Simulation summary

| Crystal | Symmetry | Theory | Result |
|---|---|---|---|
| CaNi5In7 | Imm2 | DFT-r2SCAN | avg. Bader vol. (Ca) 13.6 Å^3; avg. Bader vol. (Ni) 14.9 Å^3; avg. Bader vol. (In) 20.1 Å^3 |
| Sc6MnSb2 | P-62m | DFT-r2SCAN | average imaginary part of the interband relative permittivity (800–2500 nm) 28 |
| Tl2NpW3O12 | R-3m | r2SCAN+U | mean atoms-in-molecules (AIM) charge on Tl 0.84 e; mean atoms-in-molecules (AIM) charge on Np 2.63 e; mean atoms-in-molecules (AIM) charge on W 3.26 e; mean atoms-in-molecules (AIM) charge on O -1.17 e |
| TlAg2AsS4 | I222 | DFT-r2SCAN | electron effective mass 1.10 m₀ |
| Y2Au3Al4Sn | P-4m2 | DFT-r2SCAN | average imaginary part of the interband relative permittivity (800–2500 nm) 29 |
| TiPN3 | C2/c | DFT-r2SCAN | DOS effective mass m_d* of the conduction band 3.6 m₀; effective density of states at the conduction band edge at 300 K 1.7e+20 per cm³; gap to the next-higher conduction band 0.00 eV; hole effective mass 1.1 m₀; valence-band density-of-states effective mass 1.8 m₀; effective valence band density of states (300 K) 5.9e+19 per cm³ |
| ThNi5 | P6/mmm | DFT-r2SCAN | bare plasma frequency ω_pl 3.69 eV; rms electron group velocity at E_F 3.00 ×10⁵ m/s; interconnect figure of merit ρλ 12.2 ×10⁻¹⁶ Ω m²; ω_p,min 3.44 eV; maximum plasma frequency 4.15 eV; ρ × λ (best axis) 9.55 ×10⁻¹⁶ Ω m² |
| HfVAl | Cmcm | DFT-r2SCAN | bare plasma frequency ω_pl 2.66 eV; rms electron group velocity at E_F 2.85 ×10⁵ m/s; interconnect figure of merit ρλ 21.5 ×10⁻¹⁶ Ω m²; ω_p,min 1.95 eV; maximum plasma frequency 3.11 eV; ρ × λ (best axis) 16.5 ×10⁻¹⁶ Ω m² |
| C10H10Br8N2Sn | P-1 | r2SCAN+rVV10 | hole effective mass at 3° from the b axis 3.5 m₀; hole band mass in a direction inclined at 11° to [100] 18 m₀ |
| CaGa2P2 | P63/mmc | DFT-r2SCAN | DOS effective mass m_d* of the conduction band 1.5 m₀; effective density of states at the conduction band edge at 300 K 4.5e+19 per cm³; gap to the next-higher conduction band 0.00 eV; hole effective mass 0.20 m₀; valence-band density-of-states effective mass 0.23 m₀; effective valence band density of states (300 K) 2.8e+18 per cm³ |
| AgPb2BrCl4 | C2/m | r2SCAN+rVV10 shifted to the HSE06 gap | long-wavelength refractive index 2.21; optical permittivity ε_opt 4.88; refractive index at 589 nm 2.30; double refraction at long wavelengths 0.132; optical birefringence at 589 nm 0.152; Abbe number 20 |
| La6RuBr10 | P-1 | r2SCAN+rVV10 | effective electron mass along a direction 12° from [010] 4.0 m₀; m_e* at 2° from a 6.3 m₀; electron effective mass along a direction 6° from the reciprocal axis c* 16 m₀ |
| Sc4Bi2AsP | P2/m | DFT-r2SCAN | atomic volume 23.1 Å³ per atom |
| CaNi4Sn2 | I4/mcm | DFT-r2SCAN | CIE 1976 lightness 69; a* value 3; b* 2; C* 3 |
| Ra3Pa2O7 | I4/mmm | DFT-r2SCAN | atomic volume 19.6 Å³ per atom |
| CuAu2Al2 | Pmmn | DFT-r2SCAN | Cu 3d partial density of states at the Fermi level per eV per Cu atom 0.13; Au 5d partial density of states at the Fermi level per eV per Au atom 0.081; Al 3p partial density of states at the Fermi level per eV per Al atom 0.38 |
| Ca2AgCuF8 | P-1 | DFT-HSE06 | calculated bandgap energy 3.09 eV |
| Ba5ZnIn4 | P4/mmm | DFT-r2SCAN | reflectance at 450 nm 63 %; reflectance at 550 nm 67 %; reflectance at 633 nm 64 %; reflectance at 650 nm 64 % |
| Cd8Te7Se | F-43m | r2SCAN+rVV10 | Se 4p orbital occupancy per atom 5.2; barycentre of the filled part of the Se 4p band referenced to the valence band edge E_v -2.45 eV |
| Ca2Ni2In | C2/c | DFT-r2SCAN | shear modulus of elasticity 27.8 GPa; Young's modulus of elasticity 72.4 GPa; Poisson ratio 0.30; crystal density 4.98 g/cm3; bulk modulus (K) 60.0 GPa; A_U 0.19 |
| CuCo3Sn2S8 | Imm2 | DFT-r2SCAN | minimum copper–sulfur bond distance d_min 2.28 angstrom; minimum cobalt–sulfur bond distance d_min 2.29 angstrom; minimum tin–sulfur bond distance d_min 2.51 angstrom |
| EuYGe2O7 | C2 | DFT-r2SCAN | avg. Bader vol. (Eu) 16.1 Å^3; avg. Bader vol. (Y) 13.1 Å^3; avg. Bader vol. (Ge) 7.7 Å^3; avg. Bader vol. (O) 16.2 Å^3 |
| La2Pd4AuZn3 | P-4m2 | DFT-r2SCAN | V_zz at the La nucleus 2.64 ×10²¹ V/m²; quadrupole asymmetry parameter for lanthanum 0.48; absolute value of the nuclear quadrupole coupling constant of lanthanum 13.2 MHz; highest La NQR frequency 2.76 MHz |
| TiPt6Zn | P4/mmm | DFT-r2SCAN | ΔH_f -0.70 eV atom⁻¹ |